Relaxed structures from a DFT study of these cases:
- an S vacancy with added F near the interface of amorphous HfO2 on monolayer WS2
- an S vacancy near the interface of amorphous HfO2 on monolayer WS2

They can include metastable forms and reference structures, such as a clean host or a free molecule. Learned potentials proposed many of the starting structures, and made any amorphous part.

A periodic cell (FH8Hf46O96S31W16, net moment 1 μB), relaxed in r2SCAN+rVV10:
198
Lattice="12.6808 0 0 0 10.9819 0 0 0 19.6542" pbc="T T T"
S 6.067 4.137 1.437
S 1.291 1.323 1.543
S 7.591 1.326 1.525
S 4.433 1.364 1.541
S 2.81 4.132 1.473
S 9.219 4.078 1.524
S 12.382 4.079 1.53
S 10.797 6.839 1.499
S 1.273 6.859 1.506
S 4.426 6.875 1.52
S 7.625 6.865 1.492
S 2.856 9.621 1.518
S 6.039 9.622 1.537
S 9.211 9.621 1.545
S 12.386 9.608 1.516
S 10.797 1.349 1.569
W 4.453 3.274 2.946
W 6.039 5.94 3.045
W 2.875 0.428 3.104
W 6.001 0.434 3.099
W 9.18 0.45 3.111
W 12.391 0.427 3.119
W 1.299 3.168 3.098
W 7.593 3.183 3.057
W 10.797 3.19 3.11
W 2.854 5.935 3.071
W 9.197 5.932 3.058
W 12.384 5.928 3.074
W 1.284 8.672 3.082
W 4.447 8.695 3.085
W 7.61 8.672 3.081
W 10.808 8.667 3.067
F 4.44 1.015 4.446
S 2.924 4.066 4.622
S 5.994 4.081 4.594
S 9.177 4.108 4.635
S 1.288 6.836 4.648
S 4.458 6.845 4.625
S 7.612 6.835 4.626
S 10.778 6.831 4.62
S 9.208 9.56 4.617
S 12.386 9.559 4.642
S 1.308 1.345 4.67
S 7.558 1.377 4.661
S 10.773 1.353 4.672
S 12.396 4.112 4.654
S 2.865 9.584 4.659
S 6.032 9.589 4.663
H 9.009 10.111 6.712
H 11.228 7.437 7.031
O 2.489 2.042 7.234
H 9.015 3.414 7.175
O 12.059 2.581 7.344
O 11.895 10.667 7.288
H 6.291 5.437 7.44
O 12.12 7.517 7.391
O 9.145 10.795 7.378
Hf 10.72 1.204 7.573
O 1.595 4.771 7.621
O 6.703 6.31 7.568
O 3.641 6.632 7.638
O 5.33 3.888 7.8
O 4.309 9.796 7.834
O 8.941 2.818 7.94
O 1.906 9.781 7.98
Hf 3.1 0.527 8.33
O 5.17 1.1 8.272
Hf 1.044 2.86 8.35
Hf 3.597 4.739 8.281
O 11.013 4.987 8.363
Hf 12.651 9.291 8.429
O 7.564 8.978 8.495
Hf 0.106 5.825 8.584
Hf 6.588 2.599 8.673
Hf 3.257 8.225 8.655
Hf 5.978 10.212 8.866
O 1.299 7.515 9.077
O 7.498 0.684 9.27
O 1.039 1.121 9.312
Hf 7.201 7.043 9.28
O 9.115 6.437 9.441
O 10.701 8.85 9.432
Hf 9.096 10.062 9.43
O 10.468 0.722 9.47
O 2.984 3.204 9.59
O 7.471 4.418 9.576
Hf 9.604 4.405 9.631
O 5.296 8.089 9.595
O 0.601 4.265 9.922
O 3.701 5.566 10.165
O 3.167 0.187 10.336
O 0.446 9.705 10.38
O 5.946 2.55 10.538
O 12.185 6.55 10.463
O 11.124 3.197 10.597
O 3.058 8.295 10.789
O 5.789 10.577 10.799
O 8.438 8.543 10.871
O 8.558 2.665 11.03
Hf 10.211 7.357 10.963
O 6.504 6.235 11.118
Hf 1.167 0.532 11.207
Hf 0.883 7.935 11.199
Hf 10.31 1.578 11.346
Hf 4.619 6.971 11.324
O 8.875 10.935 11.339
Hf 7.101 1.076 11.446
Hf 2.935 4.007 11.449
O 10.253 5.342 11.403
Hf 6.846 4.174 11.574
Hf 12.198 4.68 11.653
Hf 4.036 10.191 11.874
O 1.517 5.454 11.979
O 1.792 2.315 12.106
O 12.046 0.77 12.226
O 11.639 8.27 12.151
O 4.88 4.278 12.289
O 5.245 8.609 12.506
O 2.075 10.254 12.512
Hf 8.265 9.306 12.784
O 9.285 7.403 13.012
O 4.542 0.638 13.069
O 6.859 2.451 13.059
O 8.2 4.694 13.054
O 1.516 7.898 13.058
O 3.764 6.567 13.169
O 7.139 10.889 13.204
O 9.811 1.709 13.326
O 12.311 3.591 13.388
O 9.959 9.842 13.549
O 2.792 4.04 13.694
O 12.201 6.163 13.67
Hf 1.8 6.086 14.011
Hf 11.068 7.951 14.085
Hf 11.187 0.374 14.167
Hf 1.339 2.609 14.16
O 6.034 5.971 14.214
Hf 8.544 3.035 14.304
Hf 8.068 6.301 14.415
Hf 5.041 7.768 14.357
O 7.201 8.333 14.42
Hf 1.619 9.466 14.405
Hf 5.904 0.906 14.467
Hf 4.65 4.486 14.459
O 12.261 9.598 14.582
O 1.726 0.56 14.69
O 3.574 9.117 14.858
O 4.801 2.525 15.151
Hf 11.577 4.794 15.192
O 10.008 6.184 15.156
O 0.954 4.578 15.343
O 12.455 1.778 15.374
O 1.391 7.547 15.403
O 10.195 3.286 15.487
O 7.827 4.547 15.535
O 3.45 5.836 15.498
O 7.533 1.807 15.558
O 5.724 10.315 15.69
O 10.192 0.557 15.841
O 9.932 8.727 15.905
O 2.283 2.614 16.129
O 12.001 6.574 16.422
O 5.26 7.813 16.387
O 7.869 6.947 16.501
O 5.308 4.522 16.623
Hf 7.1 8.91 16.61
Hf 1.298 0.741 16.739
O 1.66 9.69 16.667
Hf 3.914 9.53 16.869
Hf 11.234 2.111 17.065
Hf 4.253 2.483 17.117
Hf 10.184 7.126 17.132
O 11.843 4.111 17.183
O 8.092 10.541 17.194
O 3.361 0.552 17.32
Hf 1.246 4.005 17.313
Hf 0.844 7.748 17.268
O 12.085 0.144 17.437
Hf 7.216 5.088 17.353
Hf 10.273 10.197 17.383
Hf 7.761 1.574 17.525
Hf 3.825 6.011 17.467
O 3.084 7.935 17.828
O 5.816 1.59 17.947
O 1.645 5.944 17.872
O 0.567 2.237 18.039
O 11.619 8.478 17.96
O 3.271 4.02 18.071
O 9.758 1.298 18.224
O 7.843 3.455 18.169
O 5.67 9.454 18.166
O 9.187 5.675 18.257
O 8.971 8.523 18.284
O 5.692 6.125 18.535
H 5.863 10.326 18.543
H 9.562 4.882 18.658
H 5.854 6.942 19.023
H 8.855 8.347 19.223

A periodic cell (FH8Hf46O96S31W16, charge -1), relaxed in r2SCAN+rVV10:
198
Lattice="12.6808 0 0 0 10.9819 0 0 0 19.6542" pbc="T T T"
S 6.034 4.146 1.42
S 7.542 1.334 1.539
S 4.389 1.357 1.453
S 2.793 4.128 1.464
S 9.202 4.095 1.513
S 12.355 4.09 1.523
S 1.247 6.869 1.493
S 4.397 6.896 1.504
S 7.595 6.883 1.478
S 10.77 6.859 1.496
S 9.179 9.643 1.546
S 12.357 9.63 1.519
S 2.832 9.656 1.535
S 1.278 1.331 1.562
S 10.765 1.36 1.587
S 5.998 9.68 1.567
W 4.449 3.208 2.903
W 7.566 3.215 3.037
W 2.835 5.94 3.05
W 6.005 5.951 3.025
W 12.365 0.437 3.13
W 2.907 0.477 3.129
W 5.887 0.532 3.121
W 9.142 0.459 3.121
W 1.276 3.188 3.088
W 10.77 3.209 3.111
W 9.166 5.947 3.05
W 12.359 5.94 3.065
W 1.249 8.678 3.074
W 4.414 8.702 3.084
W 7.586 8.682 3.072
W 10.777 8.686 3.066
S 2.933 4.049 4.589
S 5.953 4.073 4.569
S 9.143 4.127 4.627
S 12.375 4.129 4.649
S 1.27 6.834 4.636
S 4.43 6.846 4.611
S 7.573 6.843 4.615
S 10.75 6.844 4.611
S 2.83 9.583 4.647
S 5.998 9.621 4.643
S 9.169 9.568 4.618
S 12.361 9.566 4.642
F 4.359 0.851 4.687
S 1.294 1.369 4.671
S 7.501 1.419 4.667
S 10.737 1.369 4.679
H 8.988 10.123 6.694
H 11.301 7.449 6.934
H 8.996 3.413 7.16
O 2.505 2.069 7.259
O 11.913 10.684 7.302
O 12.058 2.593 7.367
H 6.295 5.444 7.421
O 12.151 7.527 7.388
O 9.157 10.782 7.38
Hf 10.72 1.211 7.545
O 1.597 4.777 7.632
O 6.702 6.313 7.579
O 3.651 6.63 7.652
O 5.339 3.89 7.81
O 4.318 9.797 7.842
O 8.936 2.833 7.94
O 1.916 9.785 7.989
Hf 3.113 0.533 8.321
O 5.179 1.104 8.281
Hf 3.601 4.735 8.277
Hf 1.047 2.866 8.359
O 11.024 4.995 8.369
Hf 12.663 9.3 8.428
O 7.572 8.978 8.5
Hf 0.113 5.835 8.581
Hf 6.598 2.603 8.666
Hf 3.266 8.227 8.658
Hf 5.988 10.216 8.861
O 1.31 7.517 9.088
O 7.508 0.686 9.269
O 1.048 1.125 9.318
Hf 7.208 7.044 9.282
O 9.123 6.442 9.443
O 10.714 8.857 9.438
Hf 9.107 10.067 9.422
O 10.461 0.738 9.454
O 2.994 3.213 9.605
O 7.479 4.426 9.582
Hf 9.611 4.409 9.628
O 5.305 8.091 9.601
O 0.613 4.274 9.933
O 3.709 5.572 10.168
O 3.18 0.192 10.331
O 0.458 9.71 10.385
O 5.96 2.553 10.537
O 12.191 6.556 10.464
O 11.133 3.204 10.599
O 3.069 8.302 10.793
O 5.803 10.578 10.797
O 8.448 8.546 10.874
O 8.569 2.668 11.026
Hf 10.22 7.362 10.963
O 6.514 6.239 11.125
Hf 1.182 0.537 11.207
Hf 0.891 7.939 11.201
Hf 10.32 1.579 11.334
Hf 4.629 6.974 11.324
O 8.885 10.938 11.336
Hf 7.113 1.079 11.442
O 10.261 5.348 11.404
Hf 2.942 4.02 11.452
Hf 6.854 4.176 11.574
Hf 12.205 4.689 11.653
Hf 4.048 10.194 11.869
O 1.523 5.468 11.984
O 1.803 2.321 12.111
O 12.056 0.776 12.218
O 11.649 8.274 12.153
O 4.889 4.281 12.289
O 5.255 8.614 12.507
O 2.09 10.261 12.514
Hf 8.274 9.31 12.784
O 9.296 7.407 13.014
O 4.556 0.636 13.069
O 6.871 2.453 13.057
O 8.212 4.696 13.052
O 1.528 7.907 13.061
O 3.774 6.572 13.168
O 7.151 10.893 13.204
O 9.822 1.714 13.318
O 12.323 3.6 13.389
O 9.969 9.847 13.545
O 2.799 4.05 13.697
O 12.211 6.173 13.678
Hf 1.808 6.095 14.016
Hf 11.076 7.958 14.088
Hf 11.197 0.382 14.161
Hf 1.348 2.617 14.161
O 6.045 5.976 14.208
Hf 8.554 3.037 14.303
Hf 8.079 6.304 14.415
Hf 5.051 7.772 14.358
O 7.211 8.335 14.419
Hf 1.63 9.473 14.408
Hf 5.916 0.908 14.471
Hf 4.659 4.495 14.461
O 12.271 9.607 14.575
O 1.737 0.566 14.687
O 3.582 9.119 14.863
O 4.808 2.528 15.144
Hf 11.587 4.799 15.197
O 10.02 6.189 15.158
O 0.965 4.585 15.347
O 12.463 1.784 15.368
O 1.389 7.555 15.406
O 10.206 3.29 15.483
O 7.836 4.55 15.529
O 3.461 5.849 15.498
O 7.545 1.808 15.557
O 5.733 10.315 15.69
O 10.203 0.559 15.833
O 9.95 8.727 15.9
O 2.29 2.62 16.126
O 12.011 6.57 16.437
O 5.27 7.814 16.384
O 7.882 6.947 16.498
O 5.32 4.528 16.608
Hf 7.109 8.905 16.621
Hf 1.309 0.747 16.738
O 1.669 9.696 16.667
Hf 3.928 9.536 16.873
Hf 11.244 2.112 17.063
Hf 4.262 2.49 17.112
Hf 10.195 7.131 17.137
O 11.852 4.11 17.182
O 8.104 10.541 17.175
O 3.372 0.557 17.307
Hf 1.256 4.01 17.318
Hf 0.855 7.753 17.276
O 12.096 0.147 17.425
Hf 7.232 5.087 17.354
Hf 10.283 10.202 17.381
Hf 7.768 1.569 17.53
Hf 3.837 6.019 17.471
O 3.09 7.94 17.819
O 5.824 1.603 17.928
O 1.657 5.949 17.867
O 0.574 2.237 18.031
O 11.628 8.487 17.954
O 7.87 3.451 18.148
O 3.283 4.028 18.058
O 9.771 1.287 18.214
O 9.194 5.677 18.249
O 5.684 9.43 18.166
O 8.978 8.53 18.277
O 5.704 6.108 18.521
H 5.876 10.257 18.632
H 9.562 4.911 18.705
H 5.865 6.844 19.124
H 8.861 8.385 19.223

A periodic cell (FH8Hf46O96S31W16, charge -3), relaxed in r2SCAN+rVV10:
198
Lattice="12.6808 0 0 0 10.9819 0 0 0 19.6542" pbc="T T T"
S 3.923 1.237 1.29
S 2.317 3.963 1.368
S 5.592 4.009 1.366
S 0.735 6.722 1.415
S 3.942 6.705 1.378
S 2.317 9.454 1.367
S 0.758 1.192 1.466
S 7.093 1.21 1.522
S 8.729 3.991 1.528
S 11.851 3.961 1.488
S 10.274 6.749 1.518
S 7.156 6.776 1.51
S 5.541 9.507 1.472
S 11.822 9.508 1.5
S 10.268 1.244 1.591
S 8.676 9.524 1.587
W 4.001 3.056 2.823
W 2.481 0.247 2.924
W 2.355 5.786 2.934
W 3.916 8.537 2.946
W 5.301 0.322 3.015
W 0.812 3.042 3
W 7.078 3.099 3.023
W 5.522 5.802 2.973
W 11.882 5.811 3.035
W 0.772 8.544 2.987
W 11.892 0.32 3.091
W 8.664 0.353 3.137
W 10.298 3.088 3.11
W 8.7 5.823 3.084
W 7.065 8.578 3.08
W 10.284 8.564 3.089
S 0.947 1.2 4.549
S 2.468 3.911 4.476
S 5.442 3.934 4.53
S 0.83 6.706 4.549
S 3.919 6.708 4.505
S 2.392 9.465 4.535
S 6.92 1.253 4.603
S 8.657 3.988 4.64
S 11.948 3.992 4.603
S 7.053 6.718 4.6
S 10.307 6.719 4.639
S 11.914 9.449 4.603
S 5.392 9.508 4.597
S 8.655 9.462 4.644
S 10.305 1.263 4.697
F 3.523 0.469 6.118
H 8.993 10.137 6.691
H 11.436 7.595 6.884
H 9.059 3.454 7.15
O 12.073 10.748 7.245
O 12.173 2.62 7.376
O 12.266 7.633 7.375
O 9.323 10.73 7.38
Hf 10.838 1.233 7.473
O 2.825 2.583 7.462
H 6.391 5.503 7.466
O 6.87 6.337 7.612
O 1.634 4.905 7.666
O 3.78 6.566 7.761
O 9.026 2.876 7.934
O 5.498 3.929 7.88
O 2.081 9.803 7.948
O 4.513 9.768 7.894
Hf 3.305 0.642 8.029
O 5.367 1.144 8.265
Hf 3.678 4.612 8.302
Hf 1.118 2.989 8.429
O 11.125 5.051 8.354
Hf 0.174 9.401 8.393
O 7.715 8.997 8.533
Hf 0.198 5.948 8.581
Hf 3.41 8.242 8.646
Hf 6.772 2.643 8.675
Hf 6.139 10.25 8.878
O 1.418 7.602 9.102
O 1.221 1.149 9.184
O 7.677 0.72 9.279
Hf 7.356 7.053 9.319
O 10.598 0.785 9.405
Hf 9.265 10.086 9.416
O 9.284 6.497 9.475
O 10.873 8.895 9.468
O 7.636 4.499 9.613
Hf 9.76 4.454 9.641
O 5.475 8.098 9.643
O 3.033 3.281 9.788
O 0.662 4.37 9.922
O 3.344 0.198 10.243
O 3.925 5.547 10.24
O 0.596 9.811 10.366
O 12.346 6.629 10.516
O 6.13 2.591 10.553
O 11.282 3.249 10.61
O 3.211 8.333 10.777
O 5.981 10.611 10.815
O 8.601 8.585 10.901
O 8.736 2.706 11.012
Hf 10.379 7.415 10.981
Hf 1.42 0.621 11.101
O 6.675 6.272 11.192
Hf 1.03 8.055 11.194
Hf 10.504 1.599 11.302
Hf 4.784 7.02 11.313
O 9.065 10.972 11.338
Hf 7.296 1.112 11.433
O 10.413 5.394 11.419
Hf 3.172 4.084 11.571
Hf 7.029 4.205 11.599
Hf 12.357 4.745 11.676
Hf 4.186 10.249 11.809
O 1.677 5.454 12.032
O 12.24 0.828 12.178
O 1.974 2.351 12.155
O 11.808 8.356 12.176
O 5.112 4.261 12.402
O 5.368 8.667 12.522
O 2.227 10.31 12.474
Hf 8.444 9.357 12.795
O 4.699 0.678 13.047
O 9.469 7.452 13.037
O 1.704 7.941 13.048
O 7.067 2.47 13.061
O 8.385 4.732 13.074
O 3.941 6.57 13.176
O 7.31 10.927 13.199
O 9.998 1.766 13.295
O 12.476 3.644 13.415
O 10.135 9.901 13.557
O 12.364 6.222 13.691
O 2.971 4.084 13.774
Hf 1.97 6.14 14.033
Hf 11.378 0.439 14.124
Hf 11.245 8.011 14.102
Hf 1.509 2.653 14.168
Hf 8.726 3.065 14.31
O 6.213 6.032 14.258
Hf 6.059 0.954 14.443
Hf 8.246 6.346 14.428
Hf 5.201 7.815 14.355
O 7.374 8.377 14.418
Hf 1.792 9.524 14.384
Hf 4.832 4.549 14.52
O 12.441 9.667 14.57
O 1.918 0.607 14.688
O 3.724 9.144 14.873
O 4.972 2.562 15.166
Hf 11.75 4.842 15.212
O 10.18 6.223 15.18
O 12.633 1.812 15.366
O 1.125 4.64 15.373
O 1.511 7.61 15.397
O 10.374 3.324 15.488
O 7.995 4.585 15.537
O 3.622 5.928 15.531
O 7.705 1.841 15.556
O 5.886 10.356 15.653
O 10.385 0.593 15.806
O 10.129 8.756 15.893
O 2.448 2.661 16.144
O 5.433 7.877 16.386
O 12.17 6.593 16.469
O 8.049 7.001 16.513
O 5.473 4.566 16.621
Hf 7.256 8.954 16.604
Hf 1.469 0.783 16.738
O 1.824 9.739 16.662
Hf 4.083 9.578 16.869
Hf 11.409 2.148 17.057
Hf 4.412 2.52 17.129
O 8.273 10.576 17.148
O 12.012 4.141 17.192
Hf 10.36 7.173 17.156
O 3.527 0.593 17.302
Hf 1.418 4.05 17.342
Hf 1.018 7.801 17.282
O 12.258 0.189 17.429
Hf 7.388 5.128 17.357
Hf 10.454 10.244 17.357
Hf 7.914 1.598 17.524
Hf 3.984 6.064 17.515
O 3.243 7.991 17.812
O 5.972 1.609 17.916
O 1.819 5.996 17.88
O 11.809 8.538 17.935
O 0.733 2.272 18.026
O 7.993 3.479 18.137
O 3.441 4.068 18.073
O 5.849 9.534 18.133
O 9.923 1.333 18.18
O 9.354 5.689 18.23
O 9.191 8.592 18.296
O 5.858 6.144 18.51
H 6.021 10.382 18.569
H 9.725 4.943 18.716
H 6.052 6.728 19.257
H 9.068 8.556 19.254

A periodic cell (FH8Hf46O96S31W16, charge -3), relaxed in r2SCAN+rVV10:
198
Lattice="12.6808 0 0 0 10.9819 0 0 0 19.6542" pbc="T T T"
S 3.776 1.245 1.277
S 2.17 3.967 1.347
S 2.16 9.45 1.342
S 0.592 1.199 1.443
S 5.449 4.017 1.368
S 0.577 6.725 1.399
S 3.802 6.71 1.364
S 6.942 1.22 1.539
S 8.569 4.005 1.54
S 11.687 3.969 1.48
S 7.006 6.79 1.529
S 10.11 6.758 1.526
S 5.388 9.525 1.472
S 11.655 9.515 1.492
S 10.103 1.254 1.597
S 8.516 9.539 1.592
W 3.856 3.061 2.816
W 2.316 0.248 2.892
W 2.204 5.793 2.913
W 3.757 8.547 2.932
W 5.143 0.347 3.02
W 0.658 3.048 2.979
W 6.925 3.109 3.038
W 5.367 5.81 2.976
W 11.727 5.818 3.028
W 0.615 8.55 2.969
W 11.739 0.328 3.082
W 10.143 3.098 3.113
W 8.545 5.833 3.099
W 6.908 8.593 3.088
W 10.124 8.574 3.093
W 8.511 0.362 3.152
S 0.804 1.208 4.527
S 2.312 3.918 4.455
S 5.28 3.943 4.536
S 0.682 6.712 4.529
S 3.755 6.719 4.493
S 2.232 9.478 4.515
S 6.765 1.263 4.618
S 11.804 3.999 4.594
S 6.891 6.731 4.609
S 10.161 6.729 4.646
S 5.227 9.519 4.59
S 11.764 9.456 4.596
S 10.169 1.274 4.704
S 8.506 3.997 4.654
S 8.499 9.471 4.658
F 3.481 0.446 6.109
H 9.006 10.126 6.693
H 11.469 7.601 6.9
H 9.1 3.451 7.147
O 12.129 10.745 7.238
O 12.218 2.611 7.371
O 12.306 7.633 7.38
O 9.386 10.699 7.372
Hf 10.884 1.222 7.458
O 2.878 2.586 7.454
H 6.451 5.5 7.46
O 6.937 6.33 7.607
O 1.682 4.904 7.661
O 3.834 6.561 7.753
O 9.07 2.869 7.928
O 5.552 3.927 7.873
O 4.559 9.766 7.886
Hf 3.347 0.637 8.026
O 2.13 9.792 7.956
O 5.413 1.139 8.251
Hf 3.729 4.607 8.294
Hf 1.167 2.986 8.418
O 11.174 5.044 8.351
Hf 0.222 9.398 8.393
O 7.761 8.992 8.529
Hf 0.245 5.944 8.577
Hf 3.461 8.235 8.642
Hf 6.821 2.637 8.667
Hf 6.185 10.246 8.873
O 1.469 7.593 9.1
O 1.279 1.146 9.175
O 7.725 0.713 9.268
Hf 7.407 7.048 9.318
O 10.644 0.781 9.392
Hf 9.313 10.078 9.411
O 9.335 6.492 9.473
O 10.923 8.891 9.471
Hf 9.809 4.447 9.639
O 7.686 4.496 9.609
O 5.523 8.093 9.637
O 3.086 3.277 9.782
O 0.714 4.364 9.917
O 3.394 0.193 10.239
O 3.971 5.547 10.233
O 0.647 9.806 10.366
O 6.181 2.586 10.545
O 12.393 6.623 10.512
O 11.333 3.243 10.605
O 3.261 8.33 10.774
O 6.03 10.607 10.81
O 8.649 8.579 10.898
O 8.787 2.7 11.003
Hf 10.429 7.409 10.98
Hf 1.472 0.617 11.096
O 6.723 6.268 11.188
Hf 1.08 8.046 11.191
Hf 10.556 1.591 11.293
Hf 4.832 7.015 11.309
O 9.115 10.966 11.331
Hf 7.346 1.108 11.426
O 10.464 5.386 11.417
Hf 3.218 4.083 11.563
Hf 7.076 4.2 11.593
Hf 12.407 4.739 11.67
Hf 4.236 10.244 11.805
O 1.725 5.458 12.026
O 2.021 2.349 12.149
O 12.29 0.823 12.171
O 11.859 8.349 12.174
O 5.158 4.258 12.393
O 5.419 8.663 12.518
O 2.278 10.311 12.471
Hf 8.493 9.352 12.79
O 4.75 0.673 13.041
O 9.52 7.448 13.034
O 1.756 7.941 13.046
O 7.117 2.467 13.053
O 8.434 4.73 13.066
O 3.991 6.566 13.172
O 7.361 10.924 13.192
O 10.049 1.762 13.287
O 12.529 3.643 13.412
O 10.184 9.897 13.553
O 12.416 6.221 13.692
O 3.018 4.084 13.767
Hf 2.018 6.138 14.03
Hf 11.427 0.437 14.12
Hf 11.296 8.008 14.1
Hf 1.56 2.651 14.164
Hf 8.779 3.063 14.299
O 6.263 6.027 14.254
Hf 6.108 0.95 14.436
Hf 8.296 6.343 14.424
Hf 5.25 7.811 14.351
O 7.425 8.373 14.414
Hf 1.843 9.523 14.381
Hf 4.88 4.547 14.513
O 12.492 9.665 14.566
O 1.971 0.606 14.685
O 3.776 9.142 14.87
O 5.02 2.558 15.155
Hf 11.802 4.84 15.211
O 10.231 6.222 15.177
O 0.003 1.808 15.36
O 1.175 4.638 15.373
O 1.56 7.609 15.395
O 7.759 1.835 15.542
O 10.425 3.32 15.482
O 8.046 4.582 15.529
O 3.671 5.926 15.527
O 5.939 10.353 15.651
O 10.436 0.588 15.804
O 10.179 8.754 15.894
O 2.499 2.661 16.141
O 5.484 7.874 16.382
O 12.22 6.589 16.469
O 8.1 6.998 16.512
O 5.522 4.557 16.612
Hf 7.306 8.95 16.601
Hf 1.524 0.781 16.734
O 1.877 9.738 16.658
Hf 4.136 9.576 16.866
Hf 11.462 2.143 17.053
Hf 4.465 2.521 17.122
O 8.326 10.568 17.149
O 12.061 4.137 17.191
Hf 10.412 7.171 17.153
O 3.581 0.591 17.296
Hf 1.468 4.047 17.344
Hf 7.438 5.121 17.349
Hf 1.07 7.801 17.281
O 12.312 0.185 17.423
Hf 10.51 10.24 17.36
Hf 7.969 1.592 17.507
Hf 4.031 6.062 17.512
O 3.295 7.99 17.808
O 6.027 1.608 17.901
O 1.868 5.995 17.88
O 11.865 8.537 17.93
O 0.785 2.267 18.023
O 8.049 3.472 18.124
O 3.491 4.066 18.073
O 5.905 9.524 18.135
O 9.977 1.329 18.176
O 9.406 5.68 18.221
O 9.256 8.59 18.308
O 5.901 6.128 18.504
H 6.08 10.367 18.579
H 9.785 4.93 18.695
H 6.101 6.695 19.264
H 9.135 8.527 19.265

A periodic cell (FH8Hf46O96S31W16, charge -2, net moment 1 μB), relaxed in r2SCAN+rVV10:
198
Lattice="12.6808 0 0 0 10.9819 0 0 0 19.6542" pbc="T T T"
S 3.958 1.227 1.329
S 2.313 3.972 1.386
S 5.556 3.97 1.412
S 0.751 6.732 1.438
S 3.946 6.709 1.417
S 2.345 9.5 1.421
S 0.781 1.195 1.481
S 7.137 1.212 1.493
S 8.711 3.975 1.542
S 11.844 3.968 1.492
S 7.151 6.74 1.517
S 10.276 6.737 1.524
S 5.553 9.458 1.454
S 11.841 9.502 1.505
S 10.289 1.234 1.588
S 8.691 9.501 1.578
W 3.905 3.032 2.885
W 2.473 0.347 2.98
W 5.434 0.291 2.962
W 7.075 3.048 3.043
W 0.796 3.051 3.015
W 2.357 5.791 2.97
W 5.517 5.789 2.998
W 11.884 5.812 3.046
W 0.781 8.557 3.007
W 3.94 8.556 2.979
W 8.68 0.332 3.129
W 11.906 0.315 3.102
W 10.295 3.079 3.11
W 8.697 5.811 3.092
W 7.08 8.555 3.079
W 10.295 8.556 3.09
S 2.412 3.926 4.532
S 5.425 3.913 4.536
S 3.927 6.716 4.536
S 2.395 9.499 4.541
S 0.921 1.234 4.59
S 6.96 1.219 4.608
S 8.653 3.972 4.644
S 11.927 3.996 4.615
S 0.826 6.718 4.569
S 7.059 6.706 4.613
S 10.305 6.714 4.644
S 8.67 9.445 4.643
S 11.916 9.446 4.616
S 5.437 9.514 4.593
S 10.31 1.251 4.688
F 3.538 0.473 6.086
H 9.001 10.132 6.701
H 11.371 7.59 6.963
H 9.085 3.459 7.158
O 12.069 10.743 7.226
O 12.181 2.616 7.349
O 2.822 2.573 7.439
O 12.246 7.631 7.369
O 9.322 10.745 7.373
Hf 10.844 1.234 7.495
H 6.395 5.493 7.482
O 6.876 6.333 7.599
O 1.639 4.904 7.651
O 3.781 6.568 7.744
O 9.04 2.864 7.927
O 5.5 3.928 7.86
O 2.08 9.802 7.92
O 4.516 9.765 7.87
Hf 3.308 0.636 8.014
O 5.368 1.142 8.248
Hf 3.681 4.616 8.297
O 11.123 5.049 8.339
Hf 1.123 2.986 8.418
Hf 0.173 9.4 8.385
O 7.718 9 8.517
Hf 0.198 5.943 8.573
Hf 3.411 8.244 8.634
Hf 6.773 2.642 8.673
Hf 6.139 10.249 8.868
O 1.417 7.604 9.081
O 1.218 1.145 9.168
O 7.678 0.723 9.27
Hf 7.358 7.057 9.31
O 10.614 0.774 9.413
Hf 9.264 10.085 9.416
O 9.284 6.496 9.465
O 10.87 8.893 9.454
O 7.638 4.492 9.599
Hf 9.762 4.455 9.636
O 5.474 8.101 9.63
O 3.029 3.279 9.77
O 0.66 4.368 9.907
O 3.344 0.19 10.22
O 3.93 5.542 10.227
O 0.595 9.81 10.352
O 6.126 2.592 10.545
O 12.348 6.627 10.505
O 11.282 3.247 10.599
O 3.21 8.328 10.763
O 5.982 10.611 10.804
O 8.6 8.585 10.89
O 8.735 2.707 11.008
Hf 10.38 7.413 10.973
Hf 1.417 0.618 11.089
O 6.675 6.272 11.177
Hf 1.03 8.053 11.181
Hf 10.505 1.601 11.306
Hf 4.783 7.018 11.303
O 9.065 10.972 11.332
Hf 7.294 1.113 11.427
O 10.415 5.393 11.41
Hf 3.175 4.076 11.559
Hf 7.03 4.206 11.59
Hf 12.359 4.742 11.667
Hf 4.187 10.249 11.794
O 1.681 5.447 12.018
O 1.975 2.347 12.14
O 12.242 0.826 12.176
O 11.808 8.356 12.165
O 5.113 4.263 12.393
O 5.366 8.667 12.51
O 2.227 10.308 12.459
Hf 8.445 9.357 12.786
O 4.697 0.681 13.03
O 9.468 7.452 13.028
O 1.703 7.938 13.035
O 7.064 2.471 13.054
O 8.382 4.734 13.068
O 3.942 6.57 13.168
O 7.309 10.926 13.19
O 9.998 1.764 13.295
O 12.475 3.637 13.404
O 10.136 9.899 13.552
O 12.362 6.216 13.674
O 2.974 4.077 13.76
Hf 1.971 6.135 14.017
Hf 11.38 0.434 14.119
Hf 11.247 8.008 14.09
Hf 1.51 2.647 14.155
Hf 8.725 3.066 14.3
O 6.211 6.031 14.257
Hf 5.201 7.816 14.343
Hf 6.055 0.954 14.427
Hf 8.244 6.347 14.421
O 7.373 8.379 14.411
Hf 1.793 9.522 14.369
Hf 4.833 4.544 14.508
O 12.443 9.662 14.567
O 1.919 0.603 14.68
O 3.724 9.143 14.863
O 4.975 2.562 15.163
Hf 11.749 4.838 15.196
O 10.178 6.221 15.17
O 12.636 1.809 15.362
O 1.123 4.634 15.357
O 1.52 7.606 15.383
O 7.703 1.841 15.544
O 10.372 3.322 15.483
O 7.995 4.585 15.535
O 3.616 5.915 15.521
O 5.885 10.357 15.642
O 10.385 0.592 15.804
O 10.13 8.757 15.888
O 2.452 2.656 16.135
O 12.171 6.595 16.447
O 5.429 7.877 16.381
O 8.045 7.006 16.511
O 5.469 4.563 16.627
Hf 7.25 8.962 16.586
Hf 1.469 0.78 16.729
O 1.825 9.735 16.655
Hf 4.076 9.573 16.858
Hf 11.409 2.148 17.048
Hf 4.414 2.515 17.124
Hf 10.362 7.169 17.141
O 12.012 4.142 17.183
O 8.272 10.575 17.157
O 3.525 0.591 17.306
Hf 1.417 4.046 17.322
Hf 7.382 5.131 17.349
Hf 1.017 7.796 17.264
Hf 10.456 10.24 17.348
O 12.258 0.188 17.432
Hf 7.919 1.604 17.507
Hf 3.978 6.057 17.497
O 3.245 7.986 17.817
O 5.976 1.599 17.921
O 1.816 5.99 17.876
O 11.817 8.529 17.932
O 0.737 2.273 18.026
O 7.977 3.483 18.145
O 3.437 4.06 18.076
O 5.844 9.556 18.125
O 9.921 1.345 18.18
O 9.356 5.687 18.227
O 9.207 8.587 18.296
O 5.844 6.151 18.519
H 6.013 10.442 18.485
H 9.736 4.913 18.659
H 6.033 6.845 19.162
H 9.099 8.526 19.253
